Simulation summary

r²SCAN gives an O atom (bonded to 1 In, 1 Ga and 1 Zn; to 2 In, 1 Ga and 1 Zn without the defect; 2.74 Å from the defect) at an O vacancy holding one H (charge +1; as H on metal; the missing O was bonded to 1 In, 2 Ga and 1 Zn; nearest metals Ga at 2.0 Å, Ga at 2.0 Å, Zn at 2.1 Å, In at 2.4 Å and Zn at 3.7 Å) in amorphous InGaZnO4 of low density (5.24 g/cm³) (remark: such values missed their lab check; a learned potential made the glass; the structure isn't a minimum in HSE06) a NQCC C_Q for ¹⁷O of 4.49 MHz and an EFG asymmetry parameter η of 0.47.